When the dissociation of CCl2I⁻ into CClI and Cl⁻ in the gas phase is calculated with ωB97M-V//ωB97X-D3(BJ) (remark: not checked against measurements), the dissociation energy at 0 K is 1.60 eV.